Simulation summary

- cubic Y2O3 in Ia-3, Al on Y's site next to interstitial O, charge +2, on the Y site with 6 O at 2.25 to 2.33 Å, atom: Y with 6 O at 2.19 to 2.69 Å, 3.6 Å from the defect: r2SCAN ΔSCF (remark: such values missed their lab check, which had only other elements) core-level Y 3d binding-energy shift (relative to the same site in the perfect crystal) 0.88 eV, core-level Y 3d binding-energy shift (relative to the mean over Y's sites in the perfect crystal) 0.86 eV, initial-state part of the Y 3d shift (relative to the same site in the perfect crystal) 0.89 eV, final-state (screening) part of the Y 3d shift (relative to the same site in the perfect crystal) -0.01 eV
- monoclinic hafnium oxide, pair made of the O vacancy and Y on the Hf site (V(O)–Y(Hf)), charge -1, on the O site with 3 Hf at 2.04 to 2.14 Å, atom: Y with 6 O at 2.16 to 2.40 Å, part of the defect: PBEsol ΔSCF on r2SCAN geometries (remark: such values missed their lab check, which had only other elements) core-level Y 3d binding-energy shift (relative to Y on Hf's site at charge -1) -0.22 eV